DFT results

monoclinic FeCa2N2 [C2/m, monoclinic] | HSE06 (remark: not the ground state) | magnetization M: 0.6 μB per atom
rhombohedral CrAgTe2(10-10) surface [R-3m, rhombohedral], 4.5 Å film | HSE06 | magnetization M: 0.8 μB per atom
tetragonal AuPdV(110) surface [I4mm, tetragonal], 13.6 Å film | HSE06 | magnetization M: 0.9 μB per atom
cubic Cu3CaGe4O12 [Im-3, cubic] | GAM | magnetization M: 0.1 μB per atom
cubic Rh6Fe2B(111) surface [Fm-3m, cubic], 13.4 Å film | r2SCAN | magnetization M: 1.0 μB per atom
monoclinic MnMg2Cl6 [C2/m, monoclinic], two-dimensional structure, 2 layers | r2SCAN+rVV10 | magnetization M: 0.6 μB per atom
cubic GaRh2Mn [Fm-3m, cubic] | r2SCAN+rVV10 | magnetization M: 1.1 μB per atom
orthorhombic Zn2MnN3(100) surface [Cmc2_1, orthorhombic], 14.1 Å film | HSE06 (remark: not the ground state) | magnetization M: 0.3 μB per atom
VCo2Ga3 [P4/mmm], (110) surface, 5.9 Å film | r2SCAN (remark: doubtful) | magnetization M: 0.4 μB per atom
Al8Rh2Fe, (001) surface slab, about 11 Å thick (on the ordered crystal's own axes) | r2SCAN (remark: not the ground state) | magnetization M: 0.1 μB per atom
rhombohedral SnGaNiSiO6 [R3, rhombohedral] | r2SCAN+rVV10 | magnetization M: 0.2 μB per atom
monoclinic SnAlCo4Mn2 [C2/m, monoclinic] | SOGGA | magnetization M: 1.1 μB per atom
VFe2Sn3 [Cmmm] | GAM | magnetization M: 0.9 μB per atom
orthorhombic CoMn(100) surface [Pmma, orthorhombic], 5.8 Å film | LDA (remark: doubtful) | magnetization M: 0.1 μB per atom
orthorhombic Cu5Co2 [Immm, orthorhombic] | PBEsol | magnetization M: 0.4 μB per atom
FeIr2Ni8 [C2/m], (001) surface, 10.9 Å film | PBEsol | magnetization M: 0.9 μB per atom
CeNi2Si2 [I4/mmm], (100) surface, 8.0 Å film | r2SCAN | magnetization M: 0.1 μB per atom
orthorhombic Ni2CaO5(100) surface [Pmmn, orthorhombic], 7.2 Å film | r2SCAN | magnetization M: 0.2 μB per atom
rhombohedral Ni4Pt2Co(11-20) surface [R3m, rhombohedral], 6.5 Å film | LDA | magnetization M: 0.8 μB per atom
elpasolite NiNaRb2F6(110) surface, 5.9 Å film | HSEsol | magnetization M: 0.1 μB per atom
monoclinic Fe2ScYCGe2(010) surface [Cm, monoclinic], 7.7 Å film | HSE06 | magnetization M: 0.6 μB per atom
orthorhombic TiK2F5(100) surface [Immm, orthorhombic], 6.0 Å film | PBEsol | magnetization M: 0.1 μB per atom
tetragonal PuOCl(100) surface [P4/nmm, tetragonal], 5.9 Å film | HISS | magnetization M: 1.7 μB per atom
HgTi, (101) surface slab, about 14 Å thick, with Pd for the outermost Hg | PBEsol (remark: doubtful) | magnetization M: 0.1 μB per atom
triclinic GeCr2VSeS5 [P1, triclinic] | HSE06 | magnetization M: 0.7 μB per atom
CoCu3 [P-6m2], (11-20) surface, 7.5 Å film | r2SCAN | magnetization M: 0.5 μB per atom
orthorhombic FeSc3C4(010) surface [Immm, orthorhombic], 4.3 Å film | PBEsol | magnetization M: 0.0 μB per atom
trigonal CuNi2Co2(10-10) surface [P-3m1, trigonal], 4.3 Å film | HSE06 | magnetization M: 1.1 μB per atom
trigonal CrLiRb2Br6(10-10) surface [P-3m1, trigonal], 12.6 Å film | MS1 | magnetization M: 0.3 μB per atom
monoclinic V2TiSe6 [C2/m, monoclinic], two-dimensional structure, 2 layers | HISS (remark: doubtful: the cells may be in different spin or electronic states, so their differences needn't come from the stated change) | magnetization M: 0.3 μB per atom
monoclinic Pd10VTa [C2/m, monoclinic] | PBEsol | magnetization M: 0.1 μB per atom
trigonal AgCo3Ir2(11-20) surface [P3m1, trigonal], 5.3 Å film | HSE06 (remark: doubtful: the run may have ended in a false, metastable or unconverged electronic or spin state) | magnetization M: 1.3 μB per atom